First-principles data

| crystal | system | theory | d(H_mol···F_inh), shortest [angstrom] | z(Ru, precursor) − z(top heavy atom, undisturbed layer) [angstrom] | total Bader charge of the adsorbed molecule [e] |
|---|---|---|---|---|---|
| clean (0001) surface of ruthenium | bis(ethylcyclopentadienyl)ruthenium adsorbed on a full inhibitor layer of FC6H4NH2 (bound by FC6H4NH2 → C6H5NF* + ½ H2; 2.5 per nm²), supercell area of 1.57 nm² | r2SCAN+rVV10 | 2.36 | 0.3 | 0.02 |